First-principles data

DFT (PBEsol) run on kyanite (Al2SiO5) in P-1, under uniaxial strain of +3% in the [010] direction, other dimensions fixed finished: electron effective mass = 0.40 mₑ
DFT (PBEsol) run on Ca2ZnWO6 in Fm-3m (remark: doubtful) finished: electron effective mass = 1.71 mₑ
PBEsol+D3 run on Cd7STe6 in I-4m2 finished: electron effective mass = 0.06 mₑ
DFT (r2SCAN) run on BaMgLa2O5 in Immm finished: electron effective mass = 0.85 mₑ
DFT (r2SCAN) run on YSc3AlN5 in Imm2 (remark: doubtful) finished: electron effective mass = 0.30 mₑ
r²SCAN+rVV10 run on C4H9N7 in P2_1/m, under an applied pressure of 8 GPa finished: electron effective mass = 2.24 mₑ
BEEF-vdW run on Tl3WO3F3 in R3, under an applied pressure of 2 GPa finished: electron effective mass = 0.76 mₑ
DFT (PBEsol) run on cubic ScPb2TaO6 in Fm-3m finished: electron effective mass = 0.26 mₑ
DFT (r2SCAN) run on Ti2Pt2InSb in I-42d (remark: doubtful) finished: electron effective mass = 0.73 mₑ
SG4 run on InGa4P2As3 in Imm2, uniaxial strain ε = -2% along [010] finished: electron effective mass = 0.05 mₑ
TASK run on Nb3TeI7 in P3m1 finished: electron effective mass = 1.14 mₑ
DFT (r2SCAN) run on Ge2Sn3ZnO6 in P4mm, under an applied pressure of 2 GPa finished: electron effective mass = 0.35 mₑ
DFT (r2SCAN) run on In2Ga3P5 in Imm2, ε_biax = +0.8% in the (100) plane finished: electron effective mass = 0.10 mₑ
AK13 run on In3Sc2N5 in C2/m, uniaxial strain ε = +3% along [001] finished: electron effective mass = 0.22 mₑ
DFT (PBEsol) run on LiNbS2 in P-6m2 finished: electron effective mass = 0.46 mₑ
DFT (PBEsol) run on Ag2Cu2TiS4 in I-42m (remark: doubtful) finished: electron effective mass = 0.90 mₑ
DFT (LDA) run on Sc2VAsO8 in I-4, uniaxial strain ε = +2% along [001] finished: electron effective mass = 3.06 mₑ
TM run on LuYO4 in Cm (remark: doubtful) finished: electron effective mass = 1.02 mₑ
AM05 run on LiCa2AgCl6 in R3, under biaxial strain of +2% in the (0001) plane, other dimensions fixed finished: electron effective mass = 0.53 mₑ
DFT (PBEsol) run on rhombohedral copper scandium oxide finished: electron effective mass = 0.66 mₑ
rVV10 run on C29H23OP in Cc, at 2 GPa (remark: doubtful) finished: electron effective mass = 4.53 mₑ
HLE17 run on Pb3CdTe4 in R-3m finished: electron effective mass = 0.17 mₑ
hybrid DFT (HSE06) run on InNbO4 (indium niobate) in P2/c finished: electron effective mass = 1.04 mₑ
DFT (r2SCAN) run on Ca3YNP2 in Immm finished: electron effective mass = 0.29 mₑ
SG4 run on Ba4Bi2S in I4/mmm, under an applied pressure of 3 GPa finished: electron effective mass = 0.31 mₑ
HSE06+D3 run on C5FeO5 in C2/c, under an applied pressure of 8 GPa (remark: doubtful: two programs disagree under rVV10) finished: electron effective mass = 3.01 mₑ
DFT (r2SCAN) run on KNaPH in P3m1, uniaxial strain ε = -1.5% along [11-20] finished: electron effective mass = 0.32 mₑ
DFT (PBEsol) run on CdGeO3 (cadmium metagermanate) in R-3c, under an applied pressure of 20 GPa finished: electron effective mass = 0.22 mₑ
DFT (r2SCAN) run on 33R-silicon carbide in R3m, ε_biax = -2.4% in the (10-10) plane finished: electron effective mass = 0.46 mₑ [expt.: unstrained SiC (α, P63mc): electron mass = 0.6 m_e (averaged effective mass)]
DFT (PBEsol) run on brookite (titanium dioxide), +2.25% shear deformation between [010] and [001] finished: electron effective mass = 1.53 mₑ [expt.: unstrained TiO2 (anatase, I41/amd): electron mass = 1 m_e (single crystal)]
hybrid DFT (HSE06) run on KCdPS4 in I-4 finished: electron effective mass = 0.58 mₑ
DFT (r2SCAN) run on Mg4ZnS5 in R3m finished: electron effective mass = 0.27 mₑ